[DFT (r2SCAN)] K₂LiVO₄ (110) (C2/m): surface formation energy = 0.31 J/m^2
[r²SCAN+rVV10] Hf₃AlN (001) (Cmcm): surface formation energy = 2.34 J/m^2
[DFT (r2SCAN)] YSc4O (Cmcm), (100) surface: surface formation energy = 1.05 J/m^2
[DFT (r2SCAN)] ordered PbTe₀.₅S₀.₅ (213̄4) (R3̄m): surface formation energy = 0.25 J/m^2
[DFT (r2SCAN)] SrAuGa (Imm2), (011) surface: surface formation energy = 0.63 J/m^2
[DFT (r2SCAN)] Ti₄Ta₂C₅ (131) (C2/m): surface formation energy = 2.12 J/m^2
[DFT (r2SCAN)] In₁₁Se₁₆ (110) (P4̄m2): surface formation energy = 0.26 J/m^2
[DFT (r2SCAN)] Sc₂Al (101̄2) (P6₃/mmc): surface formation energy = 1.44 J/m^2
[DFT (r2SCAN)] Sc₆ReO₁₂ (0001) (R3̄): surface formation energy = 0.89 J/m^2
[DFT (r2SCAN)] Ag₂InGaS₄ (101) (I4̄), alternative termination: surface formation energy = 0.45 J/m^2
[r²SCAN+rVV10] distorted antiperovskite Ca₃AsN (010) (remark: may be polar): surface formation energy = 1.23 J/m^2
[DFT (r2SCAN)] Hf₂Cr₂C₃ (101) (C2/m): surface formation energy = 2.13 J/m^2
[DFT (r2SCAN)] Mn₂Pd₉Sb (001) (P4/mmm): surface formation energy = 1.29 J/m^2
[DFT (r2SCAN)] Ag3Cd2 (Fdd2), (151) surface: surface formation energy = 0.88 J/m^2
[DFT (r2SCAN)] ScCu₂P₂ (101̄2) (P3̄m1): surface formation energy = 0.93 J/m^2
[r²SCAN+rVV10] BiInS2 (R-3m), (10-17) surface: surface formation energy = 0.35 J/m^2
[DFT (r2SCAN)] SnWO4 (Pnna), (010) surface: surface formation energy = 0.34 J/m^2
[DFT (r2SCAN)] GeSi3 (P-4m2), (211) surface: surface formation energy = 1.40 J/m^2
[DFT (r2SCAN)] orthorhombic AgInS₂ (210): surface formation energy = 0.46 J/m^2
[r²SCAN+rVV10] Ta3Te4 (P63/m), (21-30) surface: surface formation energy = 0.77 J/m^2
[DFT (r2SCAN)] ZrMnSi2 (Immm), (101) surface: surface formation energy = 1.96 J/m^2
[DFT (r2SCAN)] Zn(IO₃)₂·H₂O (110) (P2₁/c) (remark: perhaps lowered by a distortion): surface formation energy = 0.32 J/m^2
[DFT (r2SCAN)] TlIn₂GaTe₄ (031) (I222): surface formation energy = 0.21 J/m^2
[DFT (r2SCAN)] MgHgF4 (P21/c), (10-2) surface: surface formation energy = 0.63 J/m^2
[r²SCAN+rVV10] zinc-blende GeSi (F-43m), (210) surface: surface formation energy = 1.54 J/m^2
[DFT (r2SCAN)] Ti₃Mo₃B₄ (122) (Amm2): surface formation energy = 3.06 J/m^2
[DFT (r2SCAN)] NaNbO3 (R3c), (01-15) surface: surface formation energy = 1.03 J/m^2
[DFT (r2SCAN)] Ta₅Ga₃ (112) (I4/mcm): surface formation energy = 2.49 J/m^2
[DFT (r2SCAN)] Y₂AgZn₁₆ (011̄2) (R3m): surface formation energy = 1.27 J/m^2
[DFT (r2SCAN)] Cd₂ZrO₄ (110) (C2/m) (remark: perhaps lowered by a distortion): surface formation energy = 0.69 J/m^2
[r²SCAN+rVV10] In4Bi3As (P-43m), (210) surface: surface formation energy = 0.58 J/m^2
[r²SCAN+rVV10] ordered CdTe₀.₅S₀.₅ (110) (P4̄m2): surface formation energy = 0.48 J/m^2